Calculated properties

formula & symmetry & system & theory & remark & result \\
\hline
4H-carborundum & - & (B_Si–C_Si) defect complex, 4H polytype, charge 0, spin 1/2, on the quasi-cubic site of Si and the quasi-cubic site of Si, about C1 symmetry, nucleus: B with 3 C at 1.64 Å, part of the defect, 2.64 Å from the atom with the most spin & r2SCAN on HSE06 geometries & - & e²qQ/h for ¹¹B 4.02 MHz; Voronoi atomic spin population ρ 0.017 electrons \\
beta-Si3N4 & P63/m & B on Si's site next to C on N's site, on the N site with 3 Si neighbours at a mean 1.73 Å, net spin 1 μB at charge +1 and 0 μB at charge 0 & DD-r2SCAN & such values missed their lab check & vertical emission energy for radiative capture of an electron by the defect in charge state +1 3.48 eV; vertical photoionization energy for hole emission from charge state +1 3.47 eV \\
As substituting for the Si atom at a dangling-bond site (three C back bonds) near the interface between SiO2 and the polar faces of 4H-SiC & - & d = 0.8 Å into 4H-SiC, interface 1: SiO2/Si-face 4H-SiC(0001) & TASK & one site in one model; shallow levels aren't counted & equilibrium defect charge at EF − EV = 0, referenced to the 4H-SiC valence band 1 e; stable charge state at the CBM of 4H-SiC 0.00 e \\
gas-phase abstraction reaction of TaF5 with GeH3 to give TaF4 and GeH3F & - & - & transition-state theory with Eckart tunneling on r2SCAN-D4//ωB97X-D3(BJ) & not checked against measurements; strong spin-orbit coupling is left out & log10(k∞/cm³ molecule⁻¹ s⁻¹) at 100 °C -19.1; log10(k∞/cm³ molecule⁻¹ s⁻¹) at 200 °C -17.8; log10(k∞/cm³ molecule⁻¹ s⁻¹) at 300 °C -17.0; log10(k∞/cm³ molecule⁻¹ s⁻¹) at 400 °C -16.4 \\
monoclinic zirconium oxide & P21/c & (Sc_Zr–Y_Zr) defect complex, charge -1, spin 1/2, about C1 symmetry, nucleus: Zr with 7 O at 2.06 to 2.29 Å, 4.88 Å from the atom with the most spin & r2SCAN on HSE06 geometries & this charge is never the stable one; the isotropic part is numerically unsure by about 3 MHz; the isotropic part lacks core polarization; in a test radical the isotropic part was over 25% off the all-electron value & isotropic ⁹¹Zr HFCC -1.09 MHz \\
intermediate 2 for water attack cleaving the Si–N bond of Si(OH)3–NHSi(NH2)3, a cluster model of silicon nitride, in aqueous solution & - & 3 further explicit waters, in pure water, associative path; at this point: adduct & ωB97M-V/SMD//B3LYP-D4 & - & Wiberg bond order (WBO) of the silicon–nitrogen bond to the leaving group 0.35; IAO net charge q(Si) of the central atom 1.86 e; leaving-nitrogen IAO charge -0.95 e \\
Al7BN8 & Cm & As on N's site, an ordered alloy, on the 2a site with 1 B + 3 Al neighbours at a mean 1.83 Å & DD-RSH-CAM & this charge state isn't settled & minimum As–N interatomic distance in charge state +6 1.83 angstrom; As off-site displacement, q = +6 1.68 angstrom; minimum As–N interatomic distance in charge state +2 1.99 angstrom; As off-site displacement, q = +2 0.24 angstrom; minimum As–B interatomic distance in charge state 0 2.01 angstrom; As off-site displacement, q = 0 0.05 angstrom \\
wet-etch step in which aqueous OH⁻ breaks the In-P bond of the InP cluster model In(OH)2(H2O)-PH2 & - & hydrolysis reaction, 3 additional explicit waters, etchant concentration 1 mol/L & LC-ωPBE-D3(BJ)/SMD//B3LYP-D4 & this method missed its lab check; the metal has fewer neighbors than in many solids, so may react far more easily than its film; the metal may hold too few waters; ωB97M-V's barriers on metals are below measured ones & Gibbs free energy barrier at 25 °C (largest rise from the reactants or any preceding minimum) 108.4 kJ/mol; decadic logarithm of the Eyring–Polanyi rate per bond in s⁻¹ at 25 °C with etchant at 1 mol dm⁻³ -6.2 \\
bare monoclinic-phase HfO2 (-111) substrate & - & F atom (bonded to N; one of 3 alike) of intact adsorbed NF3, adsorbed at a surface density of 0.76 × 10¹⁴ per cm² & r2SCAN on r2SCAN+rVV10 geometries & at best metastable, as a reacted form is lower & Q_Bader of F (ground state) -0.28 e \\
divanadium nitride (V2N) & P-31m & Ge_V center, rich limits from the elemental reference phases or the onset of spontaneous vacancy formation, neglecting secondary compound phases & DFT-r2SCAN & not checked against measurements & Ge impurity formation energy in the V-rich limit, referenced to bulk Ge 3.69 eV; Ge impurity formation energy in the N-rich limit, referenced to bulk Ge 2.05 eV \\
reaction Ti(N(CH3)2)3(Cp)* → Ti(CH3NCH2)(N(CH3)2)2(Cp)* + H* on Si-terminated TiSi(210) (axes b < c < a) & - & - & rev-vdW-DF2 & this method puts whole depositions too far uphill & ΔrE for separately adsorbed species 0.04 eV \\
perovskite BaZrO3 with 2 Y substituting for Zr and 1 O vacancy per 8 formula units & - & stress-free Pmm2 phase, lowest-energy configuration sampled & r2SCAN+rVV10 & not checked against measurements & average length of the bonds to barium 2.937 angstrom; minimum first-shell bond length R_min of Ba 2.755 angstrom; effective coordination number (ECoN) of Ba 10.6; maximum atomic displacement of Ba relative to its ideal position 0.13 angstrom; average length of the bonds to zirconium 2.106 angstrom; minimum first-shell bond length R_min of Zr 2.076 angstrom \\
wurtzite gallium(III) nitride & P63mc & (Be_Ga–V_Ga) defect complex, charge -1, spin 3/2, about C1 symmetry, nucleus: Ga with 4 N at 1.92 to 1.95 Å, 5.23 Å from the atom with the most spin & DD-PBE0 on HSE06 geometries & - & ⁶⁹Ga quadrupole coupling constant 9.60 MHz; Voronoi atomic spin population ρ -0.005 electrons \\
rock-salt magnesia & - & (Ga_Mg–V_Mg) defect complex, charge +2, spin 3/2, about C2v symmetry, nucleus: Mg with 6 O at 2.03 to 2.20 Å, 4.78 Å from the atom with the most spin, mean of 2 alike & PBEsol on HSE06 geometries & - & ²⁵Mg quadrupolar coupling constant CQ 1.48 MHz; Voronoi atomic spin population ρ 0.005 electrons \\
reaction Ni(EtCp)2* → Ni(cyclo[C(CHCH3)CHCHCHCH])(EtCp)* + H* on Ni/Si-terminated NiSi(111) precovered with 7.8 Ni per nm² & - & cell cross-section 1.54 nm^2 & optB88-vdW//rev-vdW-DF2 & the same calculation in rev-vdW-DF2 missed its lab check on clean surfaces' barriers & transition-state energy relative to the gas-phase reactant -1.94 eV \\
a-In-Ga-O (cation ratio In:Ga = 1:1) & - & In atom (bonded to 6 O; 3.03 Å from the defect) at an O vacancy holding two H (charge +2; as one H on metal and a hydroxyl; the missing O was bonded to 2 In and 1 Ga; nearest metals Ga at 1.8 Å, In at 2.3 Å, In at 2.9 Å, In at 3.7 Å and Ga at 3.7 Å) & HSE06 on r2SCAN geometries & such values missed their lab check, which had only other elements; a learned potential made the glass & ¹¹⁵In quadrupole coupling C_Q (eQV_zz/h) 176 MHz \\
hydroxylated α-cristobalite SiO2(101) (single silanols, 4.9 OH/nm²) & - & band of the antisymmetric Ti-Cl stretch of Cl bonded to Ti (mixed with the bend of OH bonded to Hf and Ti; Hf-O stretch of OH bonded to Hf and Ti; the higher in wavenumber of 2 such; one mode per cell) at the reacting site after the step Hf-O-H* + TiCl4 → Hf-O-TiCl3* + HCl (earlier: HfCl4 binds at O-H and loses Cl as HCl, then H2O replaces the grafted group's Cl with OH, releasing HCl (three times)), supercell cross-section 1.6 nm² & rev-vdW-DF2 & not checked against measurements; the product may have lower forms & out-of-plane IR intensity per cell 140 km/mol \\
a-In-Zn-O (cation ratio In:Zn = 5:1) & - & In atom (with a share of the trapped electrons; neighbours O at 2.19, 2.21, 2.22, 2.49 and 2.55 Å; nearest metal In at 2.81 Å; 3.54 Å from the defect) at interstitial H (charge -1; as a hydroxyl; nearest metals Zn at 2.4 Å, In at 2.6 Å, In at 2.9 Å, In at 3.0 Å and In at 3.0 Å) & LAK ΔSCF on r2SCAN geometries & not checked against measurements; a learned potential made the glass; the structure isn't a minimum in HSE06; it may ionize in a larger cell; metals trap two of the electrons, and in HSE06 such forms are almost never as stable as charge +1; includes a lasting rearrangement of the glass; without the cell's charged background, about 0.2 eV higher per unit of positive charge & In 3d binding energy relative to the average for indium in the defect-free film -0.29 eV \\
single Mn atom adsorbed at the B step edge (triangular microfacet) of Ir(111) & - & - & RPBE & the same calculation in r2SCAN+rVV10 missed its lab check on barriers & upper-terrace diffusion barrier (hopping) 0.172 eV; Ed for hopping along the lower side of the step edge 0.367 eV; step-descent barrier by hopping, from the upper step edge 0.380 eV; excess energy of the hop-down transition state over the terrace-hop transition state 0.241 eV; energy barrier for an adatom at the upper step edge to descend by exchange with a step-edge atom 0.899 eV; saddle-point energy for step descent by exchange relative to the terrace-diffusion saddle point 0.760 eV \\
2×1-reconstructed Ge(001) with a single atomic layer of Si at the surface, otherwise H-saturated & - & reaction Cl* + H* → HCl(g) (recombinative desorption) at the two atoms of one dimer (Si-Cl and Si-H), periodic surface cell, 2.56 nm² & HSE06-D3(BJ)//r2SCAN+rVV10 & not checked against measurements & reaction energy to the separated products 2.95 eV \\
diamond-cubic Ge & Fd-3m & W on Ge's site, at the measured lattice, charge -1, spin 1/2, about D2d symmetry & PBEsol on HSE06 geometries & - & spin population summed over all Ge atoms 0.25 electrons; spin population summed over all W atoms 0.75 electrons \\
rutile titania & P42/mnm & (Mg_Ti–V_O) defect complex, charge +1, spin 1/2, about C1 symmetry, nucleus: O with 2 Ti at 1.99 to 2.24 Å and 1 Mg at 2.00 Å, with the most spin & r2SCAN on HSE06 geometries & this charge is never the stable one; in a test radical the isotropic part was over 25% off the all-electron value & ¹⁷O isotropic hyperfine coupling constant -94.6 MHz; anisotropic part b of the ¹⁷O hyperfine interaction (A∥ = a_iso + 2b) -117 MHz \\
amorphous In-Ga oxide (In:Ga = 3:1) & - & O atom (bonded to 3 In and 1 Ga; 2.94 Å from the defect) at an O vacancy holding one H (charge -1; as H on metal; the missing O was bonded to 3 In and 1 Ga; nearest metals In at 2.1 Å, In at 2.2 Å, Ga at 2.5 Å, In at 2.7 Å and In at 3.6 Å) & DFT-r2SCAN & such values missed their lab check; a learned potential made the glass; it may ionize in a larger cell; metals trap two of the electrons, and in HSE06 such forms are almost never as stable as charge +1 & ¹⁷O quadrupole coupling constant (C_Q) 2.11 MHz; quadrupole asymmetry parameter η 0.72 \\
hafnium monocarbide (HfC) & Fm-3m & migration of the hafnium vacancy, self-diffusion, X-rich limits taken at the pure elements or where vacancies form spontaneously, without other compounds of the system & PBEsol on r2SCAN geometries & the same calculation in r2SCAN missed its lab check; a lower path may be missing; diffusion in real samples may be far faster & diffusion activation energy at the equilibrium vacancy concentration under Hf-rich conditions 13.04 eV; diffusion activation energy at the equilibrium vacancy concentration under C-rich conditions 11.83 eV \\